First-principles data

Ruddlesden-Popper Ba2PbO4 [I4/mmm, no. 139] by r2SCAN => electron band mass 0.48 m_0
As2 Mg1 Mn2 [P-3m1, no. 164] by r2SCAN+rVV10 => electron band mass 1.25 m_0
ordered Ba0.5Sr0.5O [Pmmn, no. 59] by r2SCAN => electron band mass 0.53 m_0
GaAlGeO5 [Cc] by r2SCAN => electron band mass 0.34 m_0
Ge2 O6 Sn1 [P-31m, no. 162] by r2SCAN => electron band mass 0.24 m_0
ordered In0.5Ga0.5Te [R3m, no. 160] by r2SCAN => electron band mass 0.32 m_0
Br3 Mn1 [P3_1, no. 144] by r2SCAN+rVV10 => electron band mass 3.72 m_0
Bi2 Mg1 Ni2 Zr1 [I-42d, no. 122] by r2SCAN+rVV10 => electron band mass 0.75 m_0
ordered In0.25Ga2.75BO6 [Pm, no. 6] by r2SCAN => electron band mass 0.34 m_0
RbCaI3 [Pnma] by r2SCAN+rVV10 => electron band mass 0.77 m_0
As2 Hg1 O6 [P6_3/mcm, no. 193] by r2SCAN => electron band mass 0.23 m_0
Ca3 O4 Pb1 [Pm-3m, no. 221] by r2SCAN => electron band mass 0.78 m_0
Ba1 Na1 Sb1 [P-62m, no. 189] by r2SCAN+rVV10 => electron band mass 0.37 m_0
B2 C4 Ca1 [Amm2, no. 38] by r2SCAN => electron band mass 0.08 m_0
Cu1 Na1 O2 [C2/m, no. 12] by r2SCAN => electron band mass 0.92 m_0
defect chalcopyrite CdAl2S4 [I-4] by r2SCAN => electron band mass 0.30 m_0
Cu1 Fe1 S2 [I-42d, no. 122] by r2SCAN+rVV10 => electron band mass 1.57 m_0
3R-ZrCl2 [R3m] by r2SCAN => electron band mass 0.86 m_0
Mo1 N2 Zn1 [P6_3mc, no. 186], carriers: both by HSE06 with spin-orbit coupling where it matters => electron band mass 0.58 m_0
Li2 N2 Si1 [P-3m1, no. 164] by r2SCAN => electron band mass 0.52 m_0
In1 O6 Pb2 Sb1 [R3, no. 146] by r2SCAN => electron band mass 0.54 m_0
Fe7 Ga1 N8 [F-43m, no. 216] by r2SCAN => electron band mass 1.78 m_0
Mn1 O3 Pt1 [R3c, no. 161] by r2SCAN+rVV10 => electron band mass 1.29 m_0
Mn1 Pb4 Se5 [R-3m, no. 166] by r2SCAN+rVV10 => electron band mass 0.27 m_0
Cr1 Ga1 O3 [R3c, no. 161] by r2SCAN+U => electron band mass 2.09 m_0
MgGa(CN2)N [P3m1] by r2SCAN => electron band mass 0.36 m_0
La2 Mn1 O6 Pt1 [R-3, no. 148] by r2SCAN => electron band mass 1.58 m_0
Hg1 O4 Si2 [Imma, no. 74] by PBE => electron band mass 0.72 m_0
zinc-blende BeS [F-43m, no. 216] by r2SCAN => electron band mass 0.37 m_0
Au1 I7 Pb2 [P-1, no. 2] by r2SCAN+rVV10 => electron band mass 0.74 m_0
Ba3 Na1 O6 Sb1 [R-3c, no. 167] by r2SCAN => electron band mass 0.46 m_0
Cl1 Ga4 P3 S1 [Pnma, no. 62] by r2SCAN+D4 => electron band mass 0.76 m_0